DFT results

| crystal | space group | system | method | remark | WF [eV] | experiment |
|---|---|---|---|---|---|---|
| (110) half-Heusler LuAuSn surface | - | 11.6-Å-thick slab | DFT-PBE | - | 3.74 | - |
| (100) RuNi3 surface | Pmmn, #59 | 6.2-Å-thick slab | optB88-vdW | - | 5.17 | - |
| (11-20) Sn2SbCl surface | R-3m, #166 | 6.7-Å-thick slab | WC | - | 4.15 | - |
| MnMoO4 | P2/c | (001) surface, 4.7 Å film | DFT (LDA) | not the ground state | 5.36 | - |
| (010) NbW3 surface | Cmmm, #65 | 6.8-Å-thick slab | DFT-PBEsol | - | 4.83 | - |
| Sc2In2AlN5 | C2/m | (100) surface, 4.6 Å film | DFT-PBEsol | - | 4.99 | - |
| (110) NaAuPb surface | Fmmm, #69 | 4.9-Å-thick slab | DFT-PBEsol | - | 3.51 | - |
| (10-10) tungsten mononitride surface | P6_3mc, #186 | 7.5-Å-thick slab | DFT (LDA) | - | 4.64 | WN (phase not stated): work function 5 eV |
| (100) TiNbSi4 surface | Pmma, #51 | 7.1-Å-thick slab | DFT-r2SCAN | - | 4.53 | - |
| (001) rock salt nickel(II) oxide surface | - | 8.2-Å-thick slab | PBEsol+U | doubtful | 4.13 | NiO (NaCl type, Fm-3m): work function 5.55 eV |
| TaMoS2Se2 | Pm | sheet, 1 layer | PBE+D3(BJ) | - | 5.63 | - |
| (010) TiMo2 surface | P2_1/m, #11 | 8.8-Å-thick slab | DFT-PBE | - | 4.08 | - |
| (001) MnP-type platinum silicide surface | - | 5.9-Å-thick slab | DFT-PBEsol | - | 4.74 | PtSi (Pnma): work function 5.4 eV (300 K) |
| WMoC | P3m1 | (11-20) surface, 4.5 Å film | DFT-PBEsol | - | 4.17 | - |
| (100) TaWMo surface | I4mm, #107 | 4.8-Å-thick slab | r2SCAN+rVV10 | - | 3.88 | - |
| (010) Ti2TaMo3 surface | Cmmm, #65 | 6.9-Å-thick slab | DFT-PBEsol | - | 4.75 | - |